Simulation summary

r2SCAN+rVV10 predicts that bulk crystalline ZnO with a wurtzite lattice (fully relaxed cell) (remark: not checked against measurements) has a theoretical band-gap energy of 1.2 eV. scalar-relativistic LDA predicts that a free pair of neutral phosphorus and nickel atoms (lowest state found, referenced to the free atoms) (remark: not checked against measurements) has an energy relative to the separated atoms at R = 0.5 Å of 806.0 eV, an energy relative to the separated atoms at R = 0.6 Å of 464.6 eV, an energy relative to the separated atoms at R = 0.7 Å of 266.2 eV, an energy relative to the separated atoms at R = 0.8 Å of 148.8 eV, an energy relative to the separated atoms at R = 0.9 Å of 84.84 eV and an energy relative to the separated atoms at R = 1 Å of 49.37 eV. PBE0-D3(BJ)//ωB97X-D3(BJ) predicts that the gas-phase dissociative electron attachment e⁻ + As(vinyl)3 → As(vinyl)2 + C2H3⁻ (remark: not checked against measurements) has an Eth (thermochemical, 0 K) of 2.23 eV. ωB97X-D3(BJ) predicts that gaseous InClBr⁻ (singlet, anion of: bromochloroindium) has an In Hirshfeld charge of 0.02 e, a Cl Hirshfeld charge of -0.51 e and a Br Hirshfeld charge of -0.51 e. RPBE//rev-vdW-DF2 gives the reaction Ta(N(CH3)2)5(g) + 49/2 SiH2Cl2(g) → TaSi2(s) + 4 SiHCl3(g) + 37/2 SiCl2(g) + 10 H2(g) + 10 CH4(g) + 5 NH3(g) (remark: this method missed its lab check, putting depositions too far uphill) a ΔEel for the reaction of 12.02 eV, a ΔG at 200 °C with each gas at 1 bar of -3.00 eV, a ΔG at 300 °C with each gas at 1 bar of -6.09 eV and a ΔG at 400 °C with each gas at 1 bar of -9.15 eV. a collision-limit estimate on CCSD(T)//PBE0-D3(BJ) with Lindemann falloff gives the gas-phase reaction CH3NCNCH3 → CH3NCN + CH3 (remark: not checked against measurements) a log10 of the upper limit to the rate constant in s⁻¹ at 300 °C in 100 Pa of N2 of -7.6. rev-vdW-DF2//r2SCAN+rVV10 gives the reaction O-H* + MoO2Cl2 → O-MoO2Cl* + HCl at a full inhibitor layer of acetic acid (bound by AcOH + OH* → C2H3O2* + H2O; 3.4 per nm²), less one molecule per cell, on amorphous WO3, OH coverage 4.1 nm⁻² (native WOx model) (1.46 nm² periodic slab model) (remark: not checked against measurements; a structure isn't fully relaxed; one patch of a glass that a learned potential made) a reaction energy between isolated reactants and isolated products of 0.17 eV. rev-vdW-DF2//r2SCAN+rVV10 gives (dimethylamino)dimethyl(octyl)silane adsorbed on bare Mo(110) (1.54 nm² cell) (remark: this method missed its lab check on desorption; crowded by its periodic images) a non-dissociative adsorption energy (negative if bound) of -1.81 eV.